orthorhombic AgPdGaO4 in Imma was studied in r2SCAN meta-GGA, where its electron DOS effective mass equals 0.52 m₀, its conduction-band effective DOS at room temperature equals 9.5e+18 per cm³, its energy difference between the first and second conduction bands equals 0.60 eV, its m_h equals 2.6 m₀, its density-of-states mass m_d* for holes equals 4.3 m₀ and its N_v at room temperature equals 2.2e+20 per cm³.
Within r²SCAN+rVV10 shifted to the HSE06 gap, C16H14N2O in P21/m is found to have a refractive index along the b axis at 589 nm of 1.70, an index of refraction at 589 nm approximately perpendicular to the bc-plane of 1.98 and a principal index of refraction at λ = 589 nm with vibration direction 10° from c of 2.01.